Within LAK ΔSCF on r²SCAN geometries, a metal with a share of the trapped electrons at interstitial H (charge -1; with two electrons trapped on metals) in amorphous In-Ga oxide (In:Ga = 1:2) (remark: not checked against measurements; a learned potential made the glass; some sites aren't minima in HSE06; most sites include a lasting rearrangement of the glass; most sites are probably less stable than at charge +1) is found to have a dispersion (1 s.d.) of gallium 2p core-level shifts among the 19 such sites occupied by gallium of 0.25 eV.